Compound  Symmetry  Theory  Harmonic average of the effective mass of holes over crystal directions [m_0]
Ca₂Zn₃Se₂Te₃  R3m, rhombohedral  r2SCAN  0.496